Computed values

crystal  functional  remark  ρ (insulator) [g/cm³]  high-frequency dielectric constant of the insulator
GaN with an a-Si0.9Al0.1O1.95 overlayer  r2SCAN  a learned potential made the glass  2.26  2.16
amorphous PYO4 on 4H-SiC  r2SCAN  a learned potential made the glass  3.63  2.81
4H-SiC with an a-Ba0.6Nd0.4O1.2 overlayer  r2SCAN  a learned potential made the glass  5.57  3.71
GaN with an a-Ti0.6P0.4O2.2 overlayer  r2SCAN  a learned potential made the glass  2.46  3.13
amorphous Al0.5Si0.5N1.17 on GaN  r2SCAN  a learned potential made the glass  2.80  3.96
amorphous Al0.7Ti0.3O1N0.43 on GaN  r2SCAN  a learned potential made the glass  3.21  4.09
GaN with an a-La0.7Sr0.3O1.35 overlayer  r2SCAN  a learned potential made the glass  5.25  3.73
4H-SiC with an a-La0.8Sc0.2O1.5 overlayer  r2SCAN  a learned potential made the glass  5.68  4.17
GaN with an a-Al0.5Ba0.5O1.07N0.12 overlayer  r2SCAN  a learned potential made the glass  4.28  3.15
GaN with an a-Al0.8La0.2O1.5 overlayer  r2SCAN  a learned potential made the glass  3.72  2.94
GaN with an a-Ta2O5 overlayer  r2SCAN  a learned potential made the glass  6.86  3.91
GaN with an a-SiTiO4 overlayer  r2SCAN  a learned potential made the glass  2.43  2.85
4H-SiC with an a-SrO overlayer  r2SCAN  a learned potential made the glass  4.12  3.25
amorphous Al0.5Sr0.5O0.76N0.33 on GaN  r2SCAN  a learned potential made the glass  3.75  3.38
GaN with an a-Si0.7B0.3O1.85 overlayer  r2SCAN  a learned potential made the glass  2.13  2.11
amorphous Al0.7Si0.3N1.1 on 4H-SiC  r2SCAN  a learned potential made the glass  2.84  4.03
GaN with an a-P2Si2O9 overlayer  r2SCAN  a learned potential made the glass  2.06  2.04
GaN with an a-BLaO3 overlayer  r2SCAN  a learned potential made the glass  4.72  3.30
amorphous Al0.5Si0.5N1.17 on 4H-SiC  r2SCAN  a learned potential made the glass  2.80  3.96
GaN with an a-BScO3 overlayer  r2SCAN  a learned potential made the glass  2.60  2.93
4H-SiC with an a-Al0.5Si0.5O1.07N0.46 overlayer  r2SCAN  a learned potential made the glass  2.55  2.74
GaN with an a-Al0.5Zr0.5O1.5N0.17 overlayer  r2SCAN  a learned potential made the glass  4.32  3.96
4H-SiC with an a-TaYO4 overlayer  r2SCAN  a learned potential made the glass  6.55  3.91
amorphous Si1O1.22N0.52 on 4H-SiC  r2SCAN  a learned potential made the glass  2.41  2.59